HfO2(001) (monoclinic, clean surface), C atom (in C4F4; bonded to F and 2 C) of reacted hexafluorobutadiene (split into C4F4 (on Hf and O) and 2 × F (on Hf)), coverage = 0.95/nm2 by r2SCAN+rVV10 (remark: the surface is metastable, as it has a lower form; other products may be lower) → C-F bond distance 1.34 Å, C-C bond length (min) 1.34 Å, longest C–C bond 1.45 Å, vertical distance above the highest heavy atom of the adsorbate-free surface 1.5 Å